Simulation summary

monoclinic ZrTa5Mo6 in C2/m, monoclinic, neutral molybdenum vacancy defect (14-fold site), 24-atom supercell, referenced to the pure elements by r²SCAN+SOC (remark: doubtful: it includes the strain energy of another functional's geometry) → formation energy 2.89 eV
cubic AgBC4N4 (silver tetracyanoborate) in P-43m, cubic, calcium dopant on a silver site, 1 out of 4 by PET-OMat-S+D3(BJ) (machine-learned potential) → substitution energy -5.00 eV